Simulation summary

formula & space group & case & functional & remark & result \\
\hline
amorphous In-Ga-Zn-O (In:Ga:Zn = 10:1:1) & - & O atom (bonded to 2 In and 1 Ga; 2.41 Å from the defect) at interstitial H (charge +1; as a hydroxyl; nearest metals In at 2.6 Å, In at 2.7 Å, In at 2.7 Å, Ga at 2.9 Å and In at 3.0 Å) & DFT (r2SCAN) & such values missed their lab check; a learned potential made the glass; the sign means little, as η is near 1 & quadrupole coupling C_Q of ¹⁷O 3.90 MHz; field-gradient asymmetry η 0.94 \\
isolated Ca⁰–In⁰ atom pair & - & in the lowest electronic state located & scalar-relativistic r²SCAN & - & highest occupied orbital energy (0.25 Å apart) -1.81 eV; highest occupied orbital energy (0.3 Å apart) -3.13 eV; highest occupied orbital energy (0.35 Å apart) -2.97 eV; highest occupied orbital energy (0.4 Å apart) -2.71 eV; highest occupied orbital energy (0.45 Å apart) -2.38 eV; highest occupied orbital energy (0.5 Å apart) -3.29 eV \\
amorphous In-Ga-Zn-O (In:Ga:Zn = 5:1:6) & - & O vacancy holding one H (charge 0; as H on metal; the missing O was bonded to 2 In and 2 Zn; nearest metals In at 2.0 Å, Zn at 2.0 Å, In at 2.2 Å, Zn at 2.7 Å and Ga at 3.6 Å) & DFT (r2SCAN) & not checked against measurements; a learned potential made the glass; this form is never the stable one in HSE06 & standard deviation of the whole ESR pattern from In, Ga and H hyperfine splittings 478.1 mT; standard deviation of the whole ESR pattern from In, Ga and H hyperfine splittings (without the nucleus that adds most) 14.3 mT; participation ratio of the spin (as a share of a cell of about 160 atoms) 0.031 \\
amorphous InGaZnO4 of low density (4.75 g/cm³) & - & In atom (bonded to 5 O; 3.06 Å from the defect) at interstitial H (charge -1; as H on metal; nearest metals In at 1.8 Å, Ga at 2.8 Å, In at 3.1 Å, In at 3.1 Å and Zn at 3.2 Å) & DFT (r2SCAN) & not checked against measurements; a learned potential made the glass; usually not the lowest form at this charge; without the cell's charged background, about 0.2 eV higher per unit of positive charge; with the core hole its sign may differ & initial-state In 1s binding-energy shift (relative to its element's mean in the defect-free film) 0.46 eV; initial-state In 1s binding-energy shift (relative to the same atom without the defect) -0.11 eV \\
the reaction RuO(EtCp)* → RuO* + (EtCp)* on Ru(10-15) & - & - & RPBE//rev-vdW-DF2 & the barrier may be too low, as DFT didn't follow the whole path & activation barrier from the adsorbed reactant 0.18 eV \\
Hf1 Si1 & #62 & point defect Va$_\text{Si}$ & r²SCAN + dilute-defect thermodynamics & not checked against measurements & effective formation energy at low temperature (stoichiometric crystal) 2.21 eV \\
H interstitial near the m-HfO$_2$(001)/a-SiO$_2$ interface & - & amorphous SiO$_2$ layer, 1.6 Å away from interface 1, bonded to 1 oxygen when the charge is +1 and to 1 silicon when it is -1 & TASK & one site in one model; a metastable level in HSE06; includes a wider rearrangement of the stack; the H stays a proton, with its electrons on the stack's own atoms; the same calculation in HSE06 missed its lab check & transition level above valence band of monoclinic HfO2 (+1/0) 5.46 eV; transition level above valence band of monoclinic HfO2 (0/-1) 2.54 eV \\
CuAu-ordered GaAlAs$_2$ & - & point defect F$_\text{i}$, chemically ordered alloy, elemental reservoirs (Δμ$_i$ = 0 for all species) & hybrid DFT (HSE06) & a lower state may be missing; not checked against measurements & formation energy with Fermi level in mid gap -2.76 eV; most stable charge with Fermi level in mid gap -1 e; formation energy with Fermi level at valence band top (charge +1) -2.25 eV; formation energy with Fermi level at valence band top (charge -1) -1.83 eV \\
yttrium- and titanium-doped Pca2_1 Hf$_{0.5}$Zr$_{0.5}$O$_2$ with the two dopants on 6.25% and 3.12% of the cation sites respectively and 1.56% of the O sites vacant for charge compensation & - & stress-free, Zr$_{15}$Hf$_{14}$Y$_2$TiO$_{63}$ SQS supercell, one configuration & r²SCAN+rVV10 & - & density 7.835 g/cm³; effective polar phonon frequency 295 cm-1 \\
gaseous BCl3(PH3) & - & name: trichloro(phosphine)boron & PBE0-D3(BJ)//ωB97X-D3(BJ) & not checked against measurements & vertical ionization energy 10.15 eV; adiabatic electron affinity 0.68 eV; anion vertical detachment energy 2.00 eV \\
gas-phase reaction e + InS → In⁺ + S + 2e & - & - & CCSD(T)//ωB97X-D3(BJ) & not checked against measurements & thermochemical threshold energy at 0 K 8.74 eV \\
the second transition state in the aqueous cleavage of the Si-Si bond of SiH-Si under the dimer of a nine-atom cage cut from Si(100) and capped with H (a cluster model of silicon) by HF2⁻ & - & 3 further explicit waters, etchant at 1 mol/L, direct path with no adduct; at this point: 2 H transfers & B3LYP-D4/C-PCM & - & Si-Si distance (bond to the leaving group) 3.961 Å; magnitude of the imaginary frequency 948 cm-1 \\
wz-Al$_{0.75}$Sc$_{0.25}$N with a cation-site Gd concentration of 8.33% & - & stress-free, Al$_{32}$Sc$_{12}$Gd$_4$N$_{48}$ SQS supercell, one configuration & DFT (LDA) & - & static permittivity perpendicular to c (at fixed strain) 10.21; static permittivity along c (at fixed strain) 14.03 \\
a-In-Ga-Zn-O (In:Ga:Zn = 4:1:1) containing an O_i defect & - & site hosting a peroxo group at defect charge 0, one O having In neighbors at 2.12 and 2.29 Å, its partner Ga at 2.07 Å and In at 2.17 and 2.49 Å & HISS & a learned potential made the glass; not checked against measurements, and a related check on crystals missed; a single hole may be bound too weakly; one site in one model; includes a lasting rearrangement of the glass & transition level below conduction band (-1/-2) 1.71 eV; transition level above valence band (-1/-2) 1.39 eV \\
o-ZrO$_2$ (Pca2₁, polar) & - & (101) film, ε$_{xx}$ = ε$_{yy}$ = +2% & r²SCAN+rVV10 & - & mean Born effective charge of Zr 5.38 e; mean Born effective charge of O -2.69 e \\
reaction of HF with SiF$_3$–OSi(OSiH$_3$)$_3$ (model compound for SiO$_2$) that cleaves the Si–O linkage in aqueous solution & - & 3 added explicit waters, c(etchant) = 1 mol/L, along the associative path & ωB97M-V/SMD//B3LYP-D4 & this method missed its lab check & electronic energy of the third intermediate relative to the separated reactants (adduct) -85.6 kJ/mol; electronic energy of the fourth transition state relative to the separated reactants (Si-O breaks and H transfer) -50.3 kJ/mol; electronic energy of the product complex relative to the separated reactants -66.2 kJ/mol \\
the aqueous cleavage of the Ge-Ge bond of GeH(GeH3)2-GeH3 (a cluster model of germanium) by F⁻ & - & 3 further explicit waters, etchant at 1 mol/L, direct path with no adduct & PBE0-D3(BJ)/SMD//B3LYP-D4 & this method missed its lab check & Gibbs energy of the reactant complex relative to the separated reactants (25 °C) 33.7 kJ/mol; Gibbs energy of the first transition state relative to the separated reactants (Ge-F forms and Ge-Ge breaks, 25 °C) 151.1 kJ/mol; Gibbs energy of the intermediate relative to the separated reactants (with the bond broken and a new group on the center, 25 °C) 143.3 kJ/mol; Gibbs energy of the second transition state relative to the separated reactants (Ge-O forms and H transfer, 25 °C) 165.8 kJ/mol; Gibbs energy of the product complex relative to the separated reactants (25 °C) 91.2 kJ/mol \\
protolytic equilibrium [NbO(C$_3$H$_2$O$_4$)(OH)(H$_2$O)$_2$] ⇌ [NbO(C$_3$H$_2$O$_4$)(OH)$_2$(H$_2$O)]⁻ + H⁺ in aqueous medium & - & ligand, in any protonation state: malonate & ωB97M-V/C-PCM//B3LYP-D4 with no outer waters and a literature proton hydration energy & the same calculation in ωB97M-V/SMD missed its lab check & pKa at 25 °C -4.3 \\
Si(100)(2×1)-H, one H atop each dimer atom & - & etch step (*Si)2(*SiH)SiF + HCl(g) → (*Si)2SiClF + *SiH2 (HCl breaking the Si-Si dimer bond), simulation cell with a 1.18 nm² cross-section parallel to the surface & r²SCAN+rVV10 & - & length of the new Si-Cl bond in the product 2.06 Å; length of the new Si-H bond in the product 1.48 Å \\
amorphous In-Ga-Zn-O (In:Ga:Zn = 4:2:3) & - & O atom (bonded to 2 Ga and 1 Zn; 3.22 Å from the defect) at interstitial H (charge -1; as a hydroxyl; nearest metals Zn at 2.5 Å, Zn at 2.5 Å, In at 2.6 Å, In at 2.9 Å and In at 3.0 Å) & DFT (r2SCAN) & not checked against measurements; a learned potential made the glass; it may ionize in a larger cell; metals trap two of the electrons, and in HSE06 such forms are almost never as stable as charge +1; without the cell's charged background, about 0.2 eV higher per unit of positive charge; with the core hole its sign may differ & initial-state O 1s binding-energy shift (relative to its element's mean in the defect-free film) -0.13 eV; initial-state O 1s binding-energy shift (relative to the same atom without the defect) 0.26 eV \\
(Gd,Si):HfO$_2$, tetragonal P42/nmc, 6.25% Gd plus 3.12% Si cation-site substitution with compensating vacancies on 1.56% of O sites & - & stress-free, Hf$_{29}$Gd$_2$SiO$_{63}$ SQS supercell, one configuration & r²SCAN+rVV10 & not checked against measurements; the tetragonal cell is distorted, and is tetragonal only on average; the cell is held, and may deform if free; the atoms moved further after the cell was relaxed, which leaves some stress & mean optical permittivity 4.66 \\
vacancy-compensated Sc-doped ZrO$_2$ (monoclinic, P21/c) with 6.25% Sc on cation sites and 1.56% vacancies on O sites & - & coherent with the (001) plane of the polar phase at -1% biaxial strain, in its own most stable orientation, one SQS supercell (Zr$_{30}$Sc$_2$O$_{63}$) & DFT (r2SCAN) & not checked against measurements & mean static permittivity (at fixed strain) 19.2; static permittivity normal to the film (at fixed strain, with its long axis along the film's normal and its twofold axis in the film's plane) 16.5; mean optical permittivity 4.82; lowest principal static permittivity (at fixed strain) 16.2; middle principal static permittivity (at fixed strain) 20.5; highest principal static permittivity (at fixed strain) 20.8 \\
low quartz (SiO$_2$) & - & F$_\text{i}$-B$_\text{Si}$ pair, charge -1, spin 1/2, about C1 symmetry, nucleus: O with 2 Si at 1.68 to 1.85 Å, 2.01 Å from the atom with the most spin & hybrid DFT (HSE06) & - & isotropic ¹⁷O hyperfine coupling a -12.1 MHz; axial ¹⁷O hyperfine coupling b (A∥ = a + 2b) -85.2 MHz; net spin on the atom (in its Voronoi cell) 0.502 electrons; net s spin on the atom (in its PAW sphere) 0.006 electrons; net p spin on the atom (in its PAW sphere) 0.435 electrons \\
a free-standing (011) film of 5 cation layers cut from polar orthorhombic (Pmn21) HfO2 & - & indexed on a 3.4 × 5.1 × 3.8 Å cell, with 1 × (F⁻ added on the positive face and O replaced by F on the negative face) per 43 Å² cell & r²SCAN+rVV10 & not checked against measurements; includes the effect of the field from its faces' net charge; it may have no barrier to the lower form; only metastable & excess stress per face along the cell's 6.81 Å edge (positive if tensile) 3.49 N/m; excess stress per face perpendicular to the cell's 6.81 Å edge (positive if tensile) 2.31 N/m; magnitude of the shear excess stress per face along the cell's 6.81 Å edge 0.00 N/m \\